{"compound": "bare silicon (001) wafer surface, 2×1 reconstructed", "system": "reaction Ge2H6(g) → Ge2H5* + H* (dissociative adsorption) at neighbouring atoms of two dimers in one row (bare Si and bare Si), in-plane supercell area 2.36 nm²", "method": "transition-state theory on rev-vdW-DF2//r2SCAN+rVV10", "remark": "r2SCAN+rVV10 missed its lab check on barriers", "log10 of the rate of crossing the barrier in s⁻¹ (from the gas at 1 Torr, per free site, 400 °C)": 4.2, "log10 of the rate of crossing the barrier in s⁻¹ (from the gas at 1 Torr, per free site, 600 °C)": 3.5, "log10 of the rate of crossing the barrier in s⁻¹ (from the gas at 1 Torr, per free site, 800 °C)": 3.1, "log10 of the rate of crossing the barrier in s⁻¹ (from the gas at 1 Torr, per free site, 1000 °C)": 2.8, "log10 of the rate constant of crossing the barrier in s⁻¹ (from the adsorbed state, 400 °C)": 10.7, "log10 of the rate constant of crossing the barrier in s⁻¹ (from the adsorbed state, 600 °C)": 10.9}